| Crystal | Symmetry | Case | Method | Remark | Result |
|---|---|---|---|---|---|
| YMn2GeSi | I4mm | (100) surface, 7.7 Å film | DFT-HSE06 | doubtful | work function 4.20 eV |
| TaWN<sub>2</sub> | P3m1 | N-site Se (next to 4 W), doped with 6.25% selenium | DFT-r2SCAN | doubtful: the cells may differ in a second way, such as a distortion that only some of them made, so their differences needn't come from the stated change | lattice parameter a 3.283 Å; unit cell dimension c 11.09 Å; avg. dopant–NN distance (4 neighbors) 2.622 Å; relative change in volume per atom 4.607 % |